First-principles data

compound	case	method	remark	result
amorphous In-Ga-Zn oxide (In:Ga:Zn = 1:1:4)	O atom (bonded to 1 In, 1 Ga and 2 Zn; 3.17 Å from the defect) at an O vacancy (charge 0; the missing O was bonded to 1 In and 3 Zn; nearest metals Zn at 1.5 Å, Zn at 1.6 Å, Zn at 1.6 Å, In at 2.4 Å and Zn at 3.6 Å)	LAK on r2SCAN geometries	such values missed their lab check; a learned potential made the glass	nuclear quadrupole coupling constant C_Q of ¹⁷O 3.55 MHz
amorphous In-Zn oxide (In:Zn = 1:5)	O atom (bonded to 4 Zn; 3.44 Å from the defect) at interstitial H (charge +1; as a hydroxyl; nearest metals Zn at 2.2 Å, Zn at 2.4 Å, Zn at 2.4 Å, Zn at 2.7 Å and In at 2.7 Å)	HSE06 on r2SCAN geometries	such values missed their lab check; a learned potential made the glass; includes a lasting rearrangement of the glass	nuclear quadrupole coupling constant C_Q of ¹⁷O -2.98 MHz
a-In-Ga-O (cation ratio In:Ga = 2:1)	O atom (bonded to 4 In; 3.54 Å from the defect) at interstitial H (charge +1; as a hydroxyl; nearest metals In at 2.4 Å, In at 2.4 Å, In at 2.7 Å, Ga at 2.7 Å and Ga at 2.9 Å)	r2SCAN	such values missed their lab check; a learned potential made the glass	nuclear quadrupole coupling constant C_Q of ¹⁷O 2.31 MHz; EFG asymmetry parameter η 0.79
a-In-Zn-O (cation ratio In:Zn = 5:1)	O atom (bonded to 3 In; to 4 In without the defect; 2.79 Å from the defect) at an O vacancy holding one H (charge +1; as H on metal; the missing O was bonded to 4 In; nearest metals In at 2.0 Å, In at 2.3 Å, In at 2.5 Å, In at 2.9 Å and Zn at 3.4 Å)	r2SCAN	such values missed their lab check; a learned potential made the glass; the sign means little, as η is near 1	nuclear quadrupole coupling constant C_Q of ¹⁷O 4.19 MHz; EFG asymmetry parameter η 0.95